Simulation summary

| Compound | Case | Method | Remark | Lower estimate of log10 of the relative uptake rate, Cu(111) vs. SiO2, at T = 150 °C | Lower estimate of log10 of the relative uptake rate, Cu(111) vs. SiO2, at T = 250 °C | Lower estimate of log10 of the relative uptake rate, Cu(111) vs. SiO2, at T = 350 °C | Orders of magnitude by which uptake on Cu(111) is faster than on SiO2 at 150 °C, upper limit | Orders of magnitude by which uptake on Cu(111) is faster than on SiO2 at 250 °C, upper limit | Orders of magnitude by which uptake on Cu(111) is faster than on SiO2 at 350 °C, upper limit |
|---|---|---|---|---|---|---|---|---|---|
| bare Cu(111) surface relative to amorphous SiO2 with 4.1 OH nm⁻² | initial uptake of HfCl4 after the inhibitor butyl(dimethylamino)dimethylsilane (100 Pa; a full layer wherever it stays), precursor at 10 Pa | transition-state theory on r2SCAN+rVV10 (no better than guessing on published processes) | this method missed its lab check on sticking probabilities; first steps on ideal surfaces, not a film's selectivity; one patch of a glass that a learned potential made; the limits are for a further step that takes 1 s or no time; the slab has a lower form; this approach missed its lab check on selectivity; uptake on Cu(111) is rough; uptake on SiO2 may be too high | -0.9 | -3.0 | -2.6 | 4.7 | 4.2 | 4.6 |